Crystal, Space group, Method, Remark, Result
La4B3N6, C2/m, r2SCANh, -, calculated E_gap 0.0 eV
Nb3Ni5Sb5, C2, PBE, -, atomic volume 20 Å³ per atom
Cs2SrCaBi2, P-4m2, r2SCAN+rVV10, -, ΔHf -0.9 eV atom⁻¹
Mn3Fe2Se6, P31m, r²SCAN, -, largest atomic magnetic moment 4.20 μB
RbF2, I4/mmm, r²SCAN, -, atomic volume 19 Å³ per atom
KCo2As2, I4/mmm, r²SCAN, -, K0 54 GPa
CuNi4O5, C2/m, r2SCAN+rVV10, -, energy advantage of parallel spin alignment over the best alternative arrangement -98 meV per magnetic atom
TiMn4BeGa2, I41/amd, r²SCAN, -, density 6.46 g/cm³; E_coh 3.61 eV atom⁻¹; electronic density of states at the Fermi level N(EF) 0.418 per eV per atom
K3NiSiO5, P1, r2SCAN+U, -, calculated E_gap 1.5 eV
CoBrCl, Pna21, r2SCAN+U, -, ΔHf -0.8 eV atom⁻¹
Zr2AsF2, P-3m1, r2SCAN+rVV10, -, density 6.16 g/cm³; formation energy with respect to competing phases 327 meV per atom; E_coh 5.69 eV atom⁻¹; electronic density of states at the Fermi level N(EF) 0.27 per eV per atom
K2BeP2, Cmc21, HSE06, -, calculated minimum direct band gap 2.16 eV
Li7CuO5(O2)3, Cm, PBE, -, density 2.73 g/cm³; formation energy with respect to competing phases 68 meV per atom; E_coh 3.66 eV atom⁻¹; electronic density of states at the Fermi level N(EF) 0.26 per eV per atom
BaCaPb, Pnma, r²SCAN, -, atomic volume 39 Å³ per atom
Li5Pt2H12, R-3m, r²SCAN, -, atomic volume 11 Å³ per atom
RbPrSe2, R-3m, r2SCAN+rVV10, 4f moments left out, magnetization M 0.0 μB/atom